DFT (PBEsol) gives monoclinic P21/c HfO2 with 3.12% cation-site Mg doping and 1.56% of O sites vacant for charge compensation (Hf31MgO63 SQS supercell, one configuration, matched to the polar phase's (111) plane at -2% biaxial strain, own lowest-energy orientation) (remark: not checked against measurements; the monoclinic phase is strongly distorted) a mean static permittivity (at fixed strain) of 20.7, a static permittivity normal to the film (at fixed strain, with its long axis at about 55° to the film's normal, its twofold axis at about 55° to the film's normal and the normal within its acute angle) of 20.0, a mean optical permittivity of 4.87, a lowest principal static permittivity (at fixed strain) of 15.4, a middle principal static permittivity (at fixed strain) of 20.2 and a highest principal static permittivity (at fixed strain) of 26.4.

HSE06 hybrid DFT predicts that an oxygen divacancy in hafnium(IV) oxide (space group Pca21) (lowest-energy configuration for each charge state) (remark: the supercell may bias an open shell's anisotropy; not checked against measurements) has a lowest principal value of the elastic dipole (positive if it expands the crystal) (charge +1, Fermi level at the valence band top) of -5.1 eV, a middle principal value of the elastic dipole (positive if it expands the crystal) (charge +1, Fermi level at the valence band top) of -3.5 eV and a highest principal value of the elastic dipole (positive if it expands the crystal) (charge +1, Fermi level at the valence band top) of -2.4 eV.